{"formula": "diffusion of the interstitial B along the Σ9 (221)[1-10] symmetric tilt grain boundary in CsCl-type NiAl", "xc": "RPBE", "remark": "not checked against measurements; some host atoms leave their sites in the lowest form", "segregation energy from the same defect in bulk NiAl (negative if bound) [eV]": -1.66}
{"formula": "diffusion of the pair of substitutional Cu and a vacancy on Ni sites along the coincidence interface of NiAl(110) with Si-terminated 3C-SiC(111)", "case": "10:14 coincidence cell, rotation angle 10.9°, SiC strained by 1.4% and -0.6%", "xc": "DFT (PBEsol)", "remark": "the same calculation in r2SCAN missed its lab check; an idealized interface", "segregation energy from the same defect in bulk NiAl (negative if bound) [eV]": -0.35}